DFT results

Formula	Method	Remark	Schottky barrier height for electrons [eV]	Schottky barrier height for holes [eV]
P-3m1 PtTe2(0001) on C2/c NdNbO4(010)	r²SCAN+rVV10 with HSE06 band edges	this method failed a lab check: a barrier's change between two metals on one substrate; 4f levels left out	1.83	3.35